Simulation summary

Within ωB97M(2)//PBE0-D3(BJ), the gas-phase reaction Zr(NMe2)4(NH2Me) → Zr(NMe2)4 + MeNH2 (remark: not checked against measurements) is found to have a reaction enthalpy for bond cleavage at 298 K of 54.6 kJ/mol. Within CCSD(T)//PBE0-D3(BJ), the gas-phase reaction BH2(OMe) → BH2 + OMe (remark: not checked against measurements) is found to have a reaction enthalpy for bond cleavage at 298 K of 586.8 kJ/mol. Within CCSD(T)//PBE0-D3(BJ), the gas-phase reaction MoCl4(OiPr) → MoCl4 + OiPr (remark: not checked against measurements) is found to have a reaction enthalpy for bond cleavage at 298 K of 251.0 kJ/mol. Within ωB97M-V//PBE0-D3(BJ), the gas-phase reaction NbCl4(NiPr2) → NbCl4 + NiPr2 (remark: not checked against measurements; unsure, as CCSD(T) disagrees) is found to have a reaction enthalpy for bond cleavage at 298 K of 235.4 kJ/mol, a reaction free energy at 298 K and 1 bar of 174 kJ/mol, a reaction free energy at 500 K and 1 bar of 131 kJ/mol and a reaction free energy at 700 K and 1 bar of 90 kJ/mol. the gas-phase reaction ZrF → Zr + F was studied in r²SCAN-D4//PBE0-D3(BJ) (remark: not checked against measurements; a ground state's spin is unsure; spin-orbit coupling is treated only roughly), where its reaction enthalpy for bond cleavage at 298 K equals 627.5 kJ/mol. Within ωB97M-V//PBE0-D3(BJ), the gas-phase reaction GaH2(OiPr) → GaH2 + OiPr (remark: not checked against measurements) is found to have a reaction enthalpy for bond cleavage at 298 K of 394.7 kJ/mol, a reaction free energy at 298 K and 1 bar of 345 kJ/mol, a reaction free energy at 500 K and 1 bar of 311 kJ/mol and a reaction free energy at 700 K and 1 bar of 276 kJ/mol. Within ωB97M(2)//PBE0-D3(BJ), the gas-phase reaction BH2(OH) → BH2 + OH (remark: not checked against measurements) is found to have a reaction enthalpy for bond cleavage at 298 K of 636.8 kJ/mol. Within PBE0-D3(BJ), the gas-phase reaction Mn(C5Me5)2 → Mn(C5Me5) + C5Me5 (remark: not checked against measurements; the functionals disagree widely) is found to have a reaction enthalpy for bond cleavage at 298 K of 267.3 kJ/mol and an entropy of reaction at 298 K and 1 bar of 253 J/(mol K). Within CCSD(T)//PBE0-D3(BJ), the gas-phase reaction PH2(SiH3) → PH2 + SiH3 is found to have a reaction enthalpy for bond cleavage at 298 K of 293.1 kJ/mol. the gas-phase reaction TeCl2 → TeCl + Cl was studied in ωB97M-V//PBE0-D3(BJ) (remark: spin-orbit coupling is treated only roughly), where its reaction enthalpy for bond cleavage at 298 K equals 246.8 kJ/mol, its reaction free energy at 298 K and 1 bar equals 213 kJ/mol, its reaction free energy at 500 K and 1 bar equals 189 kJ/mol and its reaction free energy at 700 K and 1 bar equals 166 kJ/mol. the gas-phase reaction BH2Ph → BH2 + Ph was studied in ωB97M-V//PBE0-D3(BJ) (remark: not checked against measurements), where its reaction enthalpy for bond cleavage at 298 K equals 511.8 kJ/mol, its reaction free energy at 298 K and 1 bar equals 461 kJ/mol, its reaction free energy at 500 K and 1 bar equals 427 kJ/mol and its reaction free energy at 700 K and 1 bar equals 393 kJ/mol. Within ωB97M-V//PBE0-D3(BJ), the gas-phase reaction ZnMe(nBu) → ZnMe + nBu (remark: this method missed its lab check) is found to have a reaction enthalpy for bond cleavage at 298 K of 286.3 kJ/mol, a reaction free energy at 298 K and 1 bar of 238 kJ/mol, a reaction free energy at 500 K and 1 bar of 203 kJ/mol and a reaction free energy at 700 K and 1 bar of 168 kJ/mol.